DFT results

A (031) slab of YPdGe (yttrium palladium germanide) (space group Imm2) (outermost layer Y<sub>3</sub>PdGe, subsurface Pd) was studied in DFT (r2SCAN), where its work function equals 3.23 eV.

Within DFT (r2SCAN), a (001) slab of Mg-Hf-Rh compound Mg<sub>3</sub>HfRh<sub>4</sub> (space group P4/mmm) (outermost layer 2 Mg, subsurface 2 Rh) is found to have a work function of 2.93 eV.

The (110) surface of ErCu4Au (space group F-43m) (ending in 2 Cu over ErCu2Au) was studied in DFT (r2SCAN), where its work function equals 4.30 eV.

Within DFT (r2SCAN), the (110) surface of ThFe2Al10 (space group Cmcm) (ending in 3 Al over 2 Al) is found to have a work function of 3.92 eV.